| crystal | space group | system | functional | remark | result |
|---|---|---|---|---|---|
| CoGa2 | Fm-3m | - | DFT (PBEsol) | - | density of states within about 0.4 eV of the Fermi level 0.615 states/eV per atom |
| cubic MgYAuAg | F$\bar{4}$3m, #216 | - | DFT (PBEsol) | - | volume 20 Å³/atom |
| monoclinic W3ReS2Se6 | Pm | neutral Se vacancy defect (site 5 of 6), supercell of 24 atoms | GFN1-xTB (tight binding) | doubtful: it relaxed to a cell whose proportions differ from the given one's by over 8% | density of states within about 0.4 eV of the Fermi level 0.189 states/eV per atom |
| orthorhombic Tl$_{2}$CdSe$_{2}$ | Pbam, #55 | - | DFT (r2SCAN) | - | bulk modulus 15 GPa |